First-principles data

[r²SCAN+rVV10] TlThSe2Cl [P21/m]: electrons per atom (filled shells, Se 4p) = 4.5, band centre from the valence band top (filled shells, Se 4p) = -1.50 eV, electrons per atom (filled shells, Cl 3p) = 5.3, band centre from the valence band top (filled shells, Cl 3p) = -2.74 eV
[r²SCAN+U] In2VF4 [I4/mmm]: electrons per atom (filled shells, In 5s) = 1.8, band centre from the valence band top (filled shells, In 5s) = -3.68 eV, electrons per atom (filled shells, In 5p) = 0.5, band centre from the valence band top (filled shells, In 5p) = -5.85 eV, electrons per atom (filled shells, V 3d) = 3.4, band centre from the valence band top (filled shells, V 3d) = -0.81 eV
[r2SCAN] Sc₃Ni₄Ge₄ [#71]: electrons per atom (filled shells, Sc 3d) = 1.9, band centre from the Fermi level (filled shells, Sc 3d) = -2.29 eV, electrons per atom (filled shells, Ni 3d) = 8.9, band centre from the Fermi level (filled shells, Ni 3d) = -2.15 eV, electrons per atom (filled shells, Ge 4s) = 1.4, band centre from the Fermi level (filled shells, Ge 4s) = -9.41 eV
[r2SCAN] SrFeAl₁₁ [#12]: electrons per atom (filled shells, Fe 3d) = 7.0, band centre from the Fermi level (filled shells, Fe 3d) = -2.26 eV, electrons per atom (filled shells, Al 3p) = 2.2, band centre from the Fermi level (filled shells, Al 3p) = -4.10 eV
[r2SCAN] Cu₂TiS₃ [#12]: electrons per atom (filled shells, Cu 3d) = 9.7, band centre from the valence band top (filled shells, Cu 3d) = -2.53 eV, electrons per atom (filled shells, Ti 3d) = 2.7, band centre from the valence band top (filled shells, Ti 3d) = -3.03 eV, electrons per atom (filled shells, S 3p) = 4.7, band centre from the valence band top (filled shells, S 3p) = -3.75 eV
[r2SCAN] Sr2NiCuSn4 [Amm2]: electrons per atom (filled shells, Sn 5p) = 3.2, band centre from the Fermi level (filled shells, Sn 5p) = -2.56 eV
[r2SCAN] Sc₅Pd₄Si₆ [#71]: electrons per atom (filled shells, Sc 3d) = 1.9, band centre from the Fermi level (filled shells, Sc 3d) = -2.20 eV, electrons per atom (filled shells, Pd 4d) = 9.3, band centre from the Fermi level (filled shells, Pd 4d) = -4.05 eV, electrons per atom (filled shells, Si 3p) = 3.1, band centre from the Fermi level (filled shells, Si 3p) = -3.42 eV
[r²SCAN+U] Tl₄Ni₇(PO₄)₆ [#8]: electrons per atom (filled shells, P 3p) = 1.0, band centre from the valence band top (filled shells, P 3p) = -5.76 eV, electrons per atom (filled shells, O 2p) = 5.1, band centre from the valence band top (filled shells, O 2p) = -3.52 eV
[r2SCAN] BaRhSn4 [Cmcm]: electrons per atom (filled shells, Ba 5p) = 5.9, band centre from the Fermi level (filled shells, Ba 5p) = -13.84 eV, electrons per atom (filled shells, Rh 4d) = 8.5, band centre from the Fermi level (filled shells, Rh 4d) = -2.65 eV, electrons per atom (filled shells, Sn 5s) = 1.6, band centre from the Fermi level (filled shells, Sn 5s) = -7.20 eV
[r2SCAN] PtAu₅ [#12]: electrons per atom (filled shells, Pt 5d) = 9.2, band centre from the Fermi level (filled shells, Pt 5d) = -2.44 eV, electrons per atom (filled shells, Au 5d) = 9.7, band centre from the Fermi level (filled shells, Au 5d) = -4.24 eV
[r2SCAN] Ba2In3Sn [Pmm2]: electrons per atom (filled shells, Ba 5p) = 6.0, band centre from the Fermi level (filled shells, Ba 5p) = -14.12 eV, electrons per atom (filled shells, In 5s) = 1.2, band centre from the Fermi level (filled shells, In 5s) = -5.92 eV, electrons per atom (filled shells, In 5p) = 2.6, band centre from the Fermi level (filled shells, In 5p) = -2.17 eV
[r2SCAN] LaHfTaN₃ [#11]: electrons per atom (filled shells, Ta 5d) = 3.2, band centre from the Fermi level (filled shells, Ta 5d) = -3.49 eV, electrons per atom (filled shells, N 2p) = 4.0, band centre from the Fermi level (filled shells, N 2p) = -4.43 eV
[r²SCAN+rVV10] Y₄GaTe₂Se [#10]: electrons per atom (filled shells, Y 4d) = 2.1, band centre from the Fermi level (filled shells, Y 4d) = -2.94 eV, electrons per atom (filled shells, Ga 4s) = 1.2, band centre from the Fermi level (filled shells, Ga 4s) = -6.14 eV, electrons per atom (filled shells, Ga 4p) = 2.6, band centre from the Fermi level (filled shells, Ga 4p) = -1.25 eV
[r²SCAN+U] Pb₂VO(PO₄)₂ [#14]: electrons per atom (filled shells, P 3p) = 1.0, band centre from the valence band top (filled shells, P 3p) = -6.31 eV, electrons per atom (filled shells, O 2p) = 5.0, band centre from the valence band top (filled shells, O 2p) = -4.02 eV
[r2SCAN] Ba₇Sn(BO₃)₆ [#148]: electrons per atom (filled shells, Ba 5p) = 5.9, band centre from the valence band top (filled shells, Ba 5p) = -10.44 eV, electrons per atom (filled shells, Sn 5s) = 0.7, band centre from the valence band top (filled shells, Sn 5s) = -7.66 eV, electrons per atom (filled shells, Sn 5p) = 1.0, band centre from the valence band top (filled shells, Sn 5p) = -5.21 eV
[r2SCAN] L12 Pt₃In [#221]: electrons per atom (filled shells, Pt 5d) = 9.0, band centre from the Fermi level (filled shells, Pt 5d) = -3.11 eV, electrons per atom (filled shells, In 5s) = 1.1, band centre from the Fermi level (filled shells, In 5s) = -6.37 eV, electrons per atom (filled shells, In 5p) = 2.0, band centre from the Fermi level (filled shells, In 5p) = -4.71 eV